Computed values

At the HSE level, tetragonal PdS(101) surface (terminated by Pd over 2 S, from the bulk band edges) shows a conduction band minimum below the vacuum level of 5.28 eV.